Computed values

We ran PBEsol ΔSCF on r2SCAN+rVV10 geometries on a surface Zn atom (bonded to 3 O and 2 F; 1.4 Å below the adsorbate-free surface's top heavy atom) beside intact adsorbed EtSH on fluorinated wurtzite-phase ZnO(10-10) carrying 11.9 F/nm² (adsorbate coverage of 0.75 per nm²) (remark: its lab check passed, but had no case like this; the surface is metastable, as it has a lower form; its calibration, in a metal, may not carry over; a bond of the surface opens) and found that its Zn 2p3/2 core-level binding energy (CLBE, from the surface's pre-adsorption vacuum level, aligned to one measured peak) is 1027.78 eV.